Compound	Symmetry	Case	Theory	Remark	Electron effective mass [electron masses]	experiment
barium zirconium lead oxide Ba2ZrPbO6	I4/m	-	PBEsol	-	0.37	-
demicheleite-(I) (bismuth sulfide iodide)	Pnma	-	LDA	-	0.27	-
CeZrO2S2	R3m	-	PBE	doubtful	3.23	-
TiSi3C4	P3m1	-	PBE	-	0.44	-
indium aluminum phosphide In3Al2P5	Imm2	-	revPBE	-	0.12	-
CsRbCaZnBr6	F-43m	-	PBE	-	0.32	-
ScInGa2O6	R3	-	vdW-DF-cx	-	0.28	-
strontium lead lanthanum oxide SrPbLa4O8	Amm2	-	BLYP	-	1.94	-
indium monotelluride	R3m	-	vdW-DF-cx	doubtful: the gap is so narrow that the bands may be inverted	0.05	InTe (tetragonal, I4/mcm): electron mass 0.09 m_e
WMoS2Se2	Cm	-	PBE+D3(BJ)	doubtful	0.51	-
SnGeSi4O12	C2	-	PBE	-	0.65	-
AlIn3Sb3As	R3m	-	r2SCAN	doubtful	0.04	-
InGaSeTe	Cm	-	GLLB-SC	-	0.14	-
BiSbSeTe2	R3m	2D sheet, 2-layer-thick film	PBEsol+D3(BJ)	-	0.08	-
Sb2S3	P-3m1	sheet, 2 layers	rev-vdW-DF2	-	0.15	-
InGaAl2O6	Cm	-	PBE	-	0.29	-